| Crystal | System | Functional | Remark | Result |
|---|---|---|---|---|
| dissociation of adsorbed CH$_3$NH$_2$ into CH$_2$NH$_2$* and H* on Si-terminated C54 TiSi$_2$(111) | - | optB88-vdW//rev-vdW-DF2 | the same calculation in rev-vdW-DF2 missed its lab check; the barrier may be too low, as DFT didn't follow the whole path | E$_a$ from the adsorbed reactant 1.43 eV; transition-state energy relative to the gas-phase reactant 0.56 eV |
| bond-breaking step CCHCHCO* → CCHCHC* + O* on oxygen-precovered rhodium (111), 6.0 O nm⁻² | lateral cell area: 1.01 nm² | RPBE//rev-vdW-DF2 | the layer rearranges into a higher form than its reference, and a lower one may exist | E$_a$ from the adsorbed reactant 2.60 eV; reverse barrier referenced to the products adsorbed separately 1.57 eV; difference in gas-referenced transition-state energy between the covered and clean surfaces (covered − clean) 1.60 eV |
| the reaction CH2NH* → CHNH* + H* on Si-terminated Mo5Si3(110) | - | RPBE//rev-vdW-DF2 | - | E$_a$ from the adsorbed reactant 1.18 eV; transition-state energy relative to the gas-phase reactant -0.20 eV |
| cyclo[C(CH$_2$CH$_3$)(O)CHCHCHCH]* → cyclo[C(CH$_2$CH$_3$)(O)CCHCHCH]* + H* on Ru(10$\bar{1}$5) | - | rev-vdW-DF2 | this method missed its lab check | E$_a$ from the adsorbed reactant 0.51 eV |
| dissociation of adsorbed W(CH$_2$)(CH$_3$) into adsorbed W(CH$_3$) and CH$_2$ on the Si-terminated (112) surface of tetragonal WSi$_2$ | - | optB88-vdW//rev-vdW-DF2 | the same calculation in rev-vdW-DF2 missed its lab check | E$_a$ from the adsorbed reactant 1.19 eV |
| dissociation step *AlH(CH$_3$)Br → *AlHBr + *CH$_3$ on the (111) facet of Al$_3$Sc terminated by both Al and Sc | - | r2SCAN+rVV10//rev-vdW-DF2 | the same calculation in rev-vdW-DF2 missed its lab check | E$_a$ from the adsorbed reactant 0.84 eV; transition-state energy relative to the gas-phase reactant -1.12 eV |
| dissociation step *CH$_3$CCH$_2$N(CH$_3$)CH$_3$ → *N(CH$_3$)$_2$ + *CH$_3$CCH$_2$ on the (111) facet of NiSi terminated by both Ni and Si | - | optB88-vdW//rev-vdW-DF2 | the same calculation in rev-vdW-DF2 missed its lab check | E$_a$ from the adsorbed reactant 0.93 eV |
| reaction Al(acac)(CH3)2* → Al(CH3)2* + acac* on Al-terminated RuAl(100) | acac: acetylacetonate | RPBE//rev-vdW-DF2 | DFT didn't follow the whole path | E$_a$ from the adsorbed reactant 1.64 eV; transition-state energy relative to the gas-phase reactant 0.81 eV |
| reaction cyclo[C(CCH)CCHCHCH]* → cyclo[C(C)CCHCHCH]* + CH* on Al/Ni-terminated NiAl(110) | - | r2SCAN+rVV10//rev-vdW-DF2 | the same calculation in rev-vdW-DF2 missed its lab check | E$_a$ from the adsorbed reactant 1.59 eV |
| HCOO* dissociation to CO$_2$* + H* at the (110) surface of tungsten | - | optB88-vdW//rev-vdW-DF2 | the same calculation in rev-vdW-DF2 missed its lab check | E$_a$ from the adsorbed reactant 0.70 eV |
| reaction Al(EtCp)I* → AlI* + (EtCp)* on Al/Co-terminated CoAl(110) | - | rev-vdW-DF2 | this method missed its lab check | E$_a$ from the adsorbed reactant 0.52 eV |
| dissociation step C2_ads → 2 C$_{ads}$ on Mo(110) | - | optB88-vdW//rev-vdW-DF2 | the same calculation in rev-vdW-DF2 missed its lab check | E$_a$ from the adsorbed reactant 1.78 eV |
| CHNH$_2$(a) → CNH$_2$(a) + H(a) on HfN(100)-Hf/N | - | rev-vdW-DF2 | this method missed its lab check; the program warned about an electronic state | E$_a$ from the adsorbed reactant 1.16 eV |
| surface reaction CHCHCHCC(ad) → CHCHCH(ad) + C2(ad) on Si-terminated MoSi$_2$(10$\bar{1}$1) (hexagonal phase) | - | RPBE//rev-vdW-DF2 | - | E$_a$ from the adsorbed reactant 2.34 eV |
| the reaction cyclo[C(CH2CH3)(SiI)CHCHCHCH]* → (EtCp)* + SiI* on Ru/Si-terminated CsCl-type RuSi(110) | - | optB88-vdW//rev-vdW-DF2 | the same calculation in rev-vdW-DF2 missed its lab check | E$_a$ from the adsorbed reactant 0.59 eV |
| cyclo[CCCH$_2$CHCHCHCHCH$_2$]_ads → cyclo[CCCH$_2$CHCHCHCHCH]_ads + H_ads at the Al/Ir-terminated IrAl(110) surface | - | rev-vdW-DF2 | this method missed its lab check | E$_a$ from the adsorbed reactant 1.67 eV |
| the reaction SiClI3* → SiClI2* + I* on Si-terminated CoSi2(111) | - | rev-vdW-DF2 | this method missed its lab check | E$_a$ from the adsorbed reactant 0.29 eV; transition-state energy relative to the gas-phase reactant -0.41 eV |
| F atom transfer from adsorbed AlH(CH$_3$)F to the Al-terminated Al$_3$Ta(110) surface, leaving AlH(CH$_3$)* | - | rev-vdW-DF2 | this method missed its lab check; the top lies below the separated reactants or products | E$_a$ from the adsorbed reactant 0.59 eV; transition-state energy relative to the gas-phase reactant -1.43 eV |
| *SiH$_3$OC(CF$_3$)(CHC(CF$_3$)(O)) dissociation to *hfac + *SiH$_3$ on Cu(111) | hfac: hexafluoroacetylacetonate | optB88-vdW//rev-vdW-DF2 | the same calculation in rev-vdW-DF2 missed its lab check; it probably has a faster way to split | E$_a$ from the adsorbed reactant 0.65 eV; transition-state energy relative to the gas-phase reactant -0.30 eV |
| the reaction CH3CH2CH* → CH3CH2C* + H* on Si-terminated Mo3Si(110) | - | rev-vdW-DF2 | this method missed its lab check | E$_a$ from the adsorbed reactant 0.39 eV |
| reaction Ir(acac)(CO)2* → Ir(CH3C(O)CC(CH3)O)(CO)2* + H* on Ir(111) precovered with 1.2 acac per nm² | 1.61 nm² cell, acac: acetylacetonate | RPBE//rev-vdW-DF2 | - | E$_a$ from the adsorbed reactant 1.18 eV; transition-state energy relative to the gas-phase reactant 0.85 eV; difference in gas-referenced transition-state energy between the covered and clean surfaces (covered − clean) 0.28 eV |
| reaction cyclo[C(CH2CH3)(Si)CHCHCHCH]* → (EtCp)* + Si* on Si-terminated IrSi(011) (axes b < a < c) | - | optB88-vdW//rev-vdW-DF2 | the same calculation in rev-vdW-DF2 missed its lab check | E$_a$ from the adsorbed reactant 0.61 eV |
| H atom transfer from adsorbed CH$_3$C(CH$_2$)N to the Si-terminated NiSi$_2$(111) surface, leaving CH$_2$C(CH$_2$)N* | - | optB88-vdW//rev-vdW-DF2 | the same calculation in rev-vdW-DF2 missed its lab check | E$_a$ from the adsorbed reactant 1.00 eV |
| dissociation of adsorbed OH into adsorbed H and O on the Ni-terminated δ-Ni$_2$Si(100) surface (lattice parameters b < a < c) | - | optB88-vdW//rev-vdW-DF2 | the same calculation in rev-vdW-DF2 missed its lab check | E$_a$ from the adsorbed reactant 1.24 eV |